Computed values

| formula | system | method | remark | result |
|---|---|---|---|---|
| a-InGaZnO4 cooled at a rate of 3 × 10¹² K/s | O atom (neighbours Zn at 2.00 Å (which has 4 O), In at 2.02 Å (5 O), In at 2.11 Å (6 O); 2.62 Å from the defect) at an O vacancy holding two H (charge 0; as two H on metals; the missing O was bonded to 2 In and 1 Ga; nearest metals Ga at 1.9 Å, In at 2.0 Å, In at 2.5 Å, Zn at 3.1 Å and Ga at 3.4 Å) | HSE06 ΔSCF on r2SCAN geometries | not checked against measurements; a learned potential made the glass | O 1s chemical shift in binding energy, referenced to the average of all O sites in the defect-free film -0.69 eV |
| amorphous In-Ga oxide (In:Ga = 2:1) | O atom (bonded to 2 In and 2 Ga at 1.80 to 2.30 Å), defect-free, quenched sample 1 | LAK on r2SCAN geometries | such values missed their lab check; a learned potential made the glass; the sign means little, as η is near 1 | ¹⁷O quadrupolar coupling constant C_Q -2.01 MHz |
| the gas-phase dissociative ionization e⁻ + PHCl → PCl + H⁺ + 2 e⁻ | - | ωB97M-V//ωB97X-D3(BJ) | not checked against measurements | E_th (thermochemical, 0 K) 16.53 eV |
| amorphous SiO2 with 4.1 OH per nm² | reaction Mo(CO)6 → Mo(CO)5* + CO at a full inhibitor layer of butanoic acid (bound by nPrCOOH + OH* → C4H7O2* + H2O; 3.4 per nm²), less one molecule per cell,, 1.45 nm² cell | r2SCAN+rVV10 | not checked against measurements; one patch of a glass that a learned potential made; the slab has a lower form | E_TS relative to the separated reactants 0.60 eV; activation energy E_a referenced to the adsorbed state 1.30 eV; E_TS(inhibited) − E_TS(uninhibited), each at its best site 0.23 eV; adsorbed-product state energy with respect to the isolated reactants 0.05 eV; overall reaction energy, separated reactants to separated products 0.19 eV |
| H2S adsorbed on amorphous Si3N4 (F: 4.3 nm⁻², NH: 4.3 nm⁻²) | molecular adsorbate, areal density 0.86 nm⁻² | HSE06-D3//r2SCAN+rVV10 | not checked against measurements; one small patch, and a learned potential made the glass; the surface is metastable, as it has a lower form | energy of adsorption, negative when adsorption is favorable -0.49 eV |
| SiH2Cl2 adsorbed on δ-Ni2Si(100) (b < a < c setting) with Ni termination | - | rev-vdW-DF2 | - | ΔZPE of adsorption -0.04 eV; Bader charge on the adsorbate (net) -0.10 e; work function change upon adsorption at one adsorbate per 1.05 nm² 0.59 eV; ω_max of the adsorbate (harmonic) 1791 cm⁻¹ |
| e + MoO2FCl → Cl + MoO2F+ + 2e (dissociative ionization, gas phase) | - | r2SCAN-D4//ωB97X-D3(BJ) | not checked against measurements | E_th (thermochemical, 0 K) 13.90 eV |
| SiF2 adsorbed on bare W(110) | coverage 0.88 per nm², intact | rev-vdW-DF2 | the same calculation in r2SCAN+rVV10 missed its lab check | energy of adsorption, negative when adsorption is favorable -2.49 eV |
| CO2 on an otherwise clean Co(0001) surface | molecular adsorbate, areal density 1.19 nm⁻² | r2SCAN+rVV10 | this method missed its lab check | energy of adsorption, negative when adsorption is favorable -0.23 eV |
| amorphous Ga-Zn oxide (Ga:Zn = 5:1) | Ga atom (neighbours O at 1.82, 1.87 and 1.89 Å; nearest metal Ga at 2.83 Å; 1.71 Å from the defect) with the most spin in its sphere at an O vacancy (charge +1; the missing O was bonded to 3 Ga and 1 Zn; nearest metals Ga at 1.7 Å, Ga at 2.1 Å, Ga at 2.1 Å, Zn at 2.7 Å and Ga at 3.5 Å) | LAK on r2SCAN geometries | a learned potential made the glass; this form is never the stable one in HSE06 | s-like net spin within the atom's PAW radius 0.083 electrons; p-electron spin moment of the atom within its PAW sphere 0.101 electrons; local d spin magnetization in the PAW sphere 0.012 electrons |
| gas-phase dissociative ionization e⁻ + BH2(OtBu) → BH(OtBu)⁺ + H + 2 e⁻ | - | PBE0-D3(BJ)//ωB97X-D3(BJ) | not checked against measurements | E_th (thermochemical, 0 K) 10.09 eV |
| gas-phase reaction SeH(OMe) → Se + MeOH | - | r2SCAN-D4//PBE0-D3(BJ) | not checked against measurements | molar enthalpy of reaction, Δ_rH_m, at 298 K 103.0 kJ mol⁻¹ |